Computed values

1. reaction Ru(cymene)(chd)* → Ru(cymene)* + chd* on Ru(0001) precovered with 5.0 H per nm², 1.59 nm² cell, chd: 1,3-cyclohexadiene, cymene: p-cymene: r²SCAN+rVV10//rev-vdW-DF2 (remark: the same calculation in rev-vdW-DF2 missed its lab check on clean surfaces' barriers; the search may have missed a lower arrangement of the layer; the path may rise further; only an estimate, as no saddle converged) reaction barrier measured from the adsorbed reactant 1.21 eV